DFT results

DD-PBE0 + transition-state theory with r2SCAN prefactors predicts that interstitial hydrogen in amorphous indium gallium oxide (In:Ga = 1:2) (mean over sites) (remark: a learned potential made the glass; not checked against measurements; in r2SCAN it would probably ionise first at some sites; a larger cell would probably lower r2SCAN's barrier at most sites) has a log₁₀ Γ (Γ in s⁻¹), minimum-barrier hop from metal-bonded H to hydroxyl, charge -1, T = 100 °C of -3.4, a log₁₀ Γ (Γ in s⁻¹), minimum-barrier hop from metal-bonded H to hydroxyl, charge -1, T = 250 °C of 1.3 and a log₁₀ Γ (Γ in s⁻¹), minimum-barrier hop from metal-bonded H to hydroxyl, charge -1, T = 400 °C of 4.1.

HSE06 on r2SCAN geometries predicts that an In atom (bonded to 6 O; to 5 O without the defect; 3.25 Å from the defect) at interstitial H (charge +1; as a hydroxyl; nearest metals Ga at 2.4 Å, Zn at 2.4 Å, Zn at 2.6 Å, Zn at 2.9 Å and Zn at 3.2 Å) in a-InGaZnO<sub>4</sub> (cooling rate 270 K/ps) (remark: such values missed their lab check, which had only other elements; a learned potential made the glass) has a ¹¹⁵In C_Q of 164 MHz.

harmonic transition-state theory on rev-vdW-DF2 gives the reaction CH3C* → CH2C* + H* on Si-terminated NbSi2(10-12) (remark: this method missed its lab check on barriers; the barrier may be too low, as DFT didn't follow the whole path) a log₁₀ of the forward rate constant k<sub>f</sub> (s⁻¹) at 200 °C of 5.6, a log₁₀ of the forward rate constant k<sub>f</sub> (s⁻¹) at 300 °C of 6.8, a log₁₀ of the forward rate constant k<sub>f</sub> (s⁻¹) at 400 °C of 7.7 and a log10 of the site-normalized backward rate constant in s⁻¹ at unit coverages, 300 °C of 6.4.

LAK gives Y<sub>5</sub>S<sub>7</sub> (space group C2/m) (r2SCAN structure, axes b < c < a) a v<sub>F</sub> (Fermi-surface average) of 5.93 ×10⁵ m/s.

RPBE on rescaled PBEsol geometries gives the Si impurity on the (111) surface of Cu (space group Fm-3m) (unreconstructed, with the A step (close-packed, with a square microfacet), on the vicinal (557) surface with terraces 12.4 Å wide, one Si per 7.6 Å of step, relative to Si in place of a top-layer Cu atom in the terrace's middle) (remark: not checked against measurements; sensitive to the k-mesh) an E<sub>site</sub> (solute replacing Cu at the step edge) of 0.01 eV, a relative energy of the solute on a first-layer Cu lattice site at the base of the step of 0.13 eV, a site energy of the solute adsorbed at the step, with a bulk reservoir for the extra copper atom of 0.33 eV and a site energy of the solute adsorbed on the terrace, with a bulk reservoir for the extra copper atom of 1.26 eV.

r2SCAN+rVV10 gives the reaction Hf(NMe2)4 → Hf(NMe2)3* + NMe2* (dissociative adsorption) on bare Ru(0001) (1.01 nm² cell) a zero-point vibrational contribution to ΔE<sub>ads</sub> in the pre-reaction state of 0.00 eV and a ZPE correction to the reaction energy, separated reactants → product of 0.00 eV.

r2SCAN on r2SCAN+rVV10 geometries predicts that a surface Zr atom (bonded to 6 O and H; 0.9 Å below the adsorbate-free surface's top heavy atom) beside reacted B2H6 (rearranged) on clean (-111)-oriented monoclinic ZrO<sub>2</sub> surface (coverage 0.75 per nm²) (remark: other products may be lower) has a Zr Bader charge (ground state) of 2.62 e and a final-state Bader charge of Zr, including the core-hole charge of 2.65 e.

r2SCAN+rVV10//rev-vdW-DF2 gives surface decomposition of CH<sub>3</sub>CCHCCH<sub>2</sub>* to CH<sub>2</sub>CCHCCH<sub>2</sub>* + H* on the Al termination of RuAl(100) (remark: the same calculation in rev-vdW-DF2 missed its lab check) an E<sub>TS</sub> − E<sub>IS</sub>, with the adsorbed reactant as initial state of 1.55 eV.

PBE0-D3(BJ) predicts that the gas-phase reaction GaCp3 + H2O → GaCp2(OH) + CpH has an imaginary frequency of the transition state (absolute value) of 985 1/cm, a length of the O-H bond being cleaved at the first-order saddle point of 1.344 Å, a length of the Ga-C bond being cleaved at the first-order saddle point of 3.221 Å, a forming C-H bond length in the transition state of 1.321 Å and a forming Ga-O bond length in the transition state of 1.901 Å.

PBEsol + Boltzmann transport with a constant mean free path gives LuNiPb (space group P-62m) (r2SCAN structure) (remark: the same calculation in r2SCAN missed its lab check; so anisotropic that a polycrystal's value can lie far from the mean) an apparent carrier concentration from the magnitude of the mean Hall coefficient at 295 K of 0.647 ×10²² cm⁻³ and a Hall mobility per nm of mean free path at 295 K of 4.28 cm2/V·s.

r2SCAN on r2SCAN+rVV10 geometries predicts that intact adsorbed HfF4 on (111) surface of TiN with a full oxygen overlayer where the next nitrogen layer would lie and hydrogen on every third oxygen atom (coverage 1.08 per nm²) (remark: an idealized termination) has a work function of the adsorbate-covered surface of 5.18 eV.

PBEsol on rescaled r2SCAN geometries (VASP) gives Se on Ge's site at the coherent twin boundary on (111) in Ge (space group Fd-3m) (charge 0, relative to its site in the bulk) (remark: not checked against measurements) a site energy at 1.2 Å from the fault center (hexagonal stacking) of -0.096 eV and a site energy ΔE in a cubic (ABC) stacking environment, 2.1 Å from the central plane of the planar defect of -0.170 eV.

RPBE//rev-vdW-DF2 predicts that the reaction of adsorbed Al(CH<sub>3</sub>CH(CH<sub>2</sub>)CH<sub>3</sub>)3 with adsorbed RhF<sub>6</sub> to give adsorbed Al(CH<sub>3</sub>CH(CH<sub>2</sub>)CH<sub>3</sub>)3F and RhF<sub>5</sub> on the Al/Rh-terminated (110) surface of RhAl (remark: no saddle, as the path falls straight to the products; further bonds break past the saddle; the top lies below the separated reactants or products) has a maximum energy along the proposed reaction path, relative to the separately adsorbed reactants of -1.32 eV.

rev-vdW-DF2 on r2SCAN+rVV10 geometries predicts that one Ne atom on free-standing monolayer 1H-MoS2 with O in place of one S of the upper face (at the transition state for passing through) (remark: bonds of the sheet break open; new bonds form within the sheet) has a total m<sub>spin</sub> of 2 μ_B.

B3LYP-D4/C-PCM with no outer waters gives the aqueous [Au(S<sub>2</sub>O<sub>3</sub>)<sub>2</sub>]³⁻ ion (linear, singlet, ligand bound by 2 S; ligand, in any protonation state: thiosulfate) a ZPE of 75.2 kJ mol⁻¹ and a co-ordination number of the gold centre of 2.

r2SCAN-D4//ωB97X-D3(BJ) gives the gas-phase dissociative ionization e⁻ + SbHMe → SbMe⁺ + H + 2 e⁻ (remark: not checked against measurements) a thermochemical threshold at 0 K of 10.67 eV.

detailed balance with unit sticking on optB88-vdW//rev-vdW-DF2 gives SiCl2I2 adsorbed on Si-terminated NiSi2(111) (remark: the same calculation in rev-vdW-DF2 missed its lab check on binding energies) a log10 of the desorption rate constant in s⁻¹ at 200 °C of 10.2, a log10 of the desorption rate constant in s⁻¹ at 300 °C of 11.3 and a log10 of the desorption rate constant in s⁻¹ at 400 °C of 12.1.

r2SCAN meta-GGA predicts that a Zn atom (neighbours O at 1.94, 2.00, 2.02 and 2.03 Å; nearest metal Zn at 2.78 Å; 4.99 Å from the defect) at an O vacancy holding one H (charge 0; as H on metal; the missing O was bonded to 1 Ga and 3 Zn; nearest metals Ga at 1.9 Å, Zn at 2.4 Å, Zn at 2.6 Å, Ga at 2.8 Å and Zn at 2.9 Å) in amorphous gallium-zinc oxide (1:1 Ga:Zn) (remark: a learned potential made the glass; this form is never the stable one in HSE06) has a spin-up minus spin-down s-electron count in the atomic PAW sphere of -0.002 electrons, a p-electron spin moment of the atom within its PAW sphere of 0.003 electrons and an atomic d spin population ρ<sub>d</sub> within the PAW radius of 0.011 electrons.

RPBE//rev-vdW-DF2 gives the decomposition of CH<sub>3</sub>OH* to CH<sub>3</sub>O* + H* on the (110) surface of molybdenum precovered with ethylbenzene at 1.7 molecules per square nanometer (1.75 nm² cell, PhEt: ethylbenzene) (remark: the search may have missed a lower arrangement of the layer; any barrier to entering the layer is left out) an energy of the activated complex relative to the reactant in the gas phase of 0.48 eV.

HSE06 + Boltzmann transport with a constant mean free path gives LiCu<sub>2</sub>Ge (space group Fm-3m) (r2SCAN structure) (remark: not checked against measurements) a Δρ<sub>⊥</sub>/ρ<sub>0</sub> (orbital, averaged over three axes, Bλ = 100 T·nm) of 0.63 %, a Δρ<sub>⊥</sub>/ρ<sub>0</sub> (orbital, averaged over three axes, Bλ = 1000 T·nm) of 20 %, an orbital LMR at B × MFP = 100 T nm (mean of three axes) of 0.48 % and an orbital LMR at B × MFP = 1000 T nm (mean of three axes) of 15 %.

rev-vdW-DF2 predicts that solid Ga(tBu)3 (molecular crystal, space group P21/c, 8 formula units per primitive cell, hypothetical packing copied from the Al analogue, an ordered model of a disordered crystal) has a mean r(Ga–C) of 2.040 Å, a closest approach of hydrogen atoms in different molecules of 2.14 Å, a shortest intermolecular C···H distance of 2.88 Å, a closest approach of carbon atoms in different molecules of 3.56 Å and a shortest intermolecular Ga···C distance of 2.98 Å.

CCSD(T)//ωB97X-D3(BJ) predicts that the electron-induced loss of a singly charged hydrogen cation from gas-phase SiH<sub>3</sub>I leaving neutral SiH<sub>2</sub>I and 2 free electrons (remark: not checked against measurements) has a thermochemical threshold at 0 K of 17.41 eV.

PBE0-D3(BJ) gives the gas-phase reaction ZnBr2 + H2S → ZnBr(SH) + HBr an imaginary frequency of the transition state (absolute value) of 161 1/cm, a length of the S-H bond being cleaved at the first-order saddle point of 1.886 Å, a length of the Zn-Br bond being cleaved at the first-order saddle point of 2.682 Å, a forming Br-H bond length in the transition state of 1.566 Å and a forming Zn-S bond length in the transition state of 2.242 Å.

transition-state theory on r2SCAN+rVV10 gives the reaction C6H5FN* + H* → FC6H4NH2 at a full inhibitor layer of FC6H4NH2 (bound by FC6H4NH2 + OH* → C6H5NF* + H2O; 3.6 per nm²) on amorphous Al<sub>2</sub>O<sub>3</sub> with 7.2×10¹⁴ OH/cm² (1.11 nm² cell) (remark: this method missed its lab check on layers' densities and losses; one patch of a glass that a learned potential made; the slab has a lower form) a lg(k<sub>des</sub>/s⁻¹) for gaseous product desorption, T = 250 °C of 8.5.

HSE06 hybrid DFT gives Hf on the Sc site in ScAl<sub>7</sub>N<sub>8</sub> (space group Cm) (an ordered alloy) (remark: spin-orbit coupling matters here, and is left out; less sure for a partly filled d or f shell; the host's gap may be too narrow; this method missed its lab check) an E(0/+1) - E<sub>VBM</sub> of 4.91 eV and an E<sub>CBM</sub> - E(0/+1) of 0.47 eV.

scalar-relativistic r2SCAN predicts that an isolated neutral Ne–Ta atom pair (lowest electronic state found, spin-unrestricted) has an excess of α over β electrons at an interatomic distance of 1.2 Å of 1, an excess of α over β electrons at an interatomic distance of 1.3 Å of 3, an excess of α over β electrons at an interatomic distance of 1.4 Å of 3, an excess of α over β electrons at an interatomic distance of 1.5 Å of 3, an excess of α over β electrons at an interatomic distance of 1.6 Å of 3 and an excess of α over β electrons at an interatomic distance of 1.8 Å of 3.

HSE06 hybrid DFT predicts that a regular Si-Si bond with added F near the interface of Si4O5N2 on Si(001) (1.0 Å into the Si from interface 1) (remark: one site in one model; the defect moves or rebonds away from this site; not checked against measurements) has a fluorine binding energy relative to its interstitial position 5.3 Å into the silicon (Fermi energy at the conduction-band minimum of Si, positive if favourable) of 1.24 eV.

B3LYP-D4/C-PCM with no outer waters gives [CuO(H<sub>2</sub>O)<sub>4</sub>]+ in water (square pyramidal, triplet) an O–H bond length of the H with the most positive partial charge of 0.972 Å, a ZPE of 261.7 kJ mol⁻¹ and a co-ordination number of the copper centre of 5.

HSE06-D3(BJ)//r2SCAN+rVV10 gives the reaction O-H* + MoCl5 → O-MoCl4* + HCl at a full inhibitor layer of (dimethylamino)trimethylsilane (bound by SiMe3(NMe2) + H* → SiC3H9* + C2H7N; 3.9 per nm²), less one molecule per cell, on amorphous Ta2O5 with 4.7 OH per nm² (1.27 nm² cell) (remark: not checked against measurements; a product has no bond to the surface, and might desorb; a surface atom is drawn up, over an unknown barrier; one patch of a glass that a learned potential made; the slab has a lower form) an E(separated products) − E(separated reactants) of 0.81 eV.

DD-PBE0 on HSE06 geometries gives Ta at an interstitial site in c-Si (charge +2, spin 3/2, about Td symmetry) (remark: sensitive to the k-mesh) a total spin population on the Si atoms of 2.10 electrons and a total spin population on the Ta atoms of 0.90 electrons.

r2SCAN with semicore states gives a Zn atom (bonded to 4 O at 1.92 to 2.04 Å) in amorphous In-Ga-Zn oxide (In:Ga:Zn = 4:1:1) (defect-free, quenched sample 4) (remark: such values missed their lab check; a learned potential made the glass) a ⁶⁷Zn quadrupolar coupling constant C_Q of 24.2 MHz.

r2SCAN+rVV10 predicts that the reaction Cl* + H* → HCl(g) (recombinative desorption) at neighbouring atoms of two dimers in one row (Ge-Cl and Ge-H) on H/Ge(001)-(2×1) (H on the remaining sites, one Sn at the other end of the first atom's dimer) (2.56 nm² cell) has a zero-point vibrational energy (ZPVE) correction to the reaction energy for forming the separated products of -0.06 eV.